Calculated properties

We ran DFT-PBEsol on Y5Bi4S in R-3m and found that its E_form is -1.2 eV/atom. We ran r2SCAN+rVV10 on Ag1 Pt1 Sn2 Tm1 Zr1 in R3m and found that its shear modulus is 57 GPa and its elastic modulus is 146 GPa. When SrCu2Ge2 in I4/mmm is calculated with r2SCAN+rVV10, the red-green coordinate a* minus yellow-blue coordinate b* is 3.0. When Ca1 Ce1 Nb2 O8 in C2 is calculated with DFT-PBEsol, the shear modulus is 58 GPa and the elastic modulus is 152 GPa. We ran DFT-r2SCAN on Mg10 N1 in P-3m1 and found that its shear modulus is 28 GPa and its elastic modulus is 70 GPa. We ran r2SCAN+rVV10 on Ba1 Se2 in C222_1 and found that its shear modulus is 13 GPa and its elastic modulus is 35 GPa. When H2 N6 Ti1 Zr6 in R3m is calculated with DFT-r2SCAN, the shear modulus is 135 GPa and the elastic modulus is 341 GPa. When Fe6 Ge1 Sb4 Ta5 in P1 is calculated with DFT-r2SCAN, the E_form is -0.1 eV/atom.